First-principles data

compound; space group; system; method; electron band mass [m₀]
NaCdBO3; C2/c, no. 15; in the NaMgBO3 lattice; DFT-r2SCAN; 0.47
InSbSe3; -; 2D form; DFT-r2SCAN; 0.15
LaPb2TaO6; Pmm2; -; RPBE; 0.43
SnGeSi2O8; P2/m; +1.5% biaxial strain in the (001) plane, other dimensions held; DFT (LDA); 0.29